{"compound": "Fe-Ni-Pd compound FeNiPd4", "space_group": "Cmmm", "method": "r2SCAN", "PDOS(EF) of iron 3d orbitals per eV per atom of Fe": 0.39, "PDOS(EF) of nickel 3d orbitals per eV per atom of Ni": 1.02, "PDOS(EF) of palladium 4d orbitals per eV per atom of Pd": 0.40}
{"compound": "V-Au-Al compound V2AuAl", "space_group": "I4/mmm", "method": "r2SCAN", "PDOS(EF) of vanadium 3d orbitals per eV per atom of V": 0.75, "PDOS(EF) of gold 5d orbitals per eV per atom of Au": 0.11, "PDOS(EF) of aluminum 3p orbitals per eV per atom of Al": 0.20}